First-principles data

formula  case  functional  remark  electron affinity (EA) [eV]
MoSSe  2D sheet, two layers, turned 180°, Se over S  DFT-PBE  doubtful  5.03
Bi2SeTe2  2D sheet, two layers, parallel, Te over Bi  DFT (LDA)  -  4.81
cadmium iodide (CdI2)  2D sheet  HSE06@PBE  -  3.56
MoSeTe  2D sheet, two layers, turned 180°, Te over a hollow  rev-vdW-DF2  doubtful  5.04
Tl2O  sheet  HSE06@PBE  -  3.84
BiSnSbS4  2D sheet  DFT-PBE  doubtful  5.15
gallium sulfide (GaS)  2D sheet  DFT (LDA)  -  4.09
GaInSSe  2D sheet, two layers, parallel, Se over In  HSE06+D3(BJ)  doubtful  4.51
Sb2Se3  2D sheet, two layers, parallel, Se over Sb  PBE+D3(BJ)  -  4.85
Bi2Se2Te  sheet  DFT (LDA)  -  5.02
PtSe2  sheet, two layers, parallel, Se over Pt  HSE06@PBE  -  4.36
ScInSTe2  2D sheet, two layers, turned 180°, S over In  HSEsol  doubtful  4.72
tungsten sulfide (WS2)  2D sheet, two layers, parallel, S over W  RPBE  doubtful  3.77
MoSe2  sheet, two layers, parallel, Se over Se  PBE+D3(BJ)  -  3.88
indium sulfide (In2S3)  2D sheet, two layers, turned 180°, S over S  r2SCAN+D3(BJ)  -  5.91
ordered InSe0.5S0.5  2D sheet  BLYP+D3(BJ)  doubtful  4.19
GaInSeTe  2D sheet, two layers, parallel, Se over a hollow  rev-vdW-DF2  doubtful  4.80
SbGaSe2S  sheet, two layers, parallel, Se over Se  DFT (LDA)  doubtful  4.90
WSe2  sheet, two layers, turned 180°, Se over Se  r2SCAN+rVV10  -  3.72
tin selenide (SnSe2)  2D sheet  DFT (LDA)  -  5.45
bismuth sulfide (Bi2S3)  2D sheet, two layers, parallel, S over a deeper S  HSE06@PBE  -  5.12
NiClBr  2D sheet, two layers, turned 180°, Cl over Ni  MS2  doubtful  4.34
MoS2  sheet, two layers, parallel, S over a hollow  DFT (LDA)  doubtful  4.37
indium telluride (InTe)  2D sheet  r2SCAN+D4  -  3.73
SnSb2Te4  2D sheet, two layers, turned 180°, Te over Te  rev-vdW-DF2  -  4.46
bismuth telluride (Bi2Te3)  2D sheet, two layers, turned 180°, Te over Te  PBE+D3(BJ)  -  4.31
zirconium sulfide (ZrS2)  2D sheet, two layers, turned 180°, S over S  DFT-r2SCAN  -  5.43
ordered In0.5Ga0.5S  2D sheet, two layers, parallel, S over a hollow  DFT (LDA)  doubtful  5.11
SnS2  sheet, two layers, parallel, S over Sn  r2SCAN+D3(BJ)  -  5.39
magnesium iodide (MgI2)  2D sheet, two layers, parallel, I over a deeper I  PBE+D3(BJ)  -  2.74
WSTe  2D sheet  DFT-PBE  doubtful  3.06
PtSSe  2D sheet, two layers, parallel, Se over Pt  DFT (LDA)  doubtful  5.57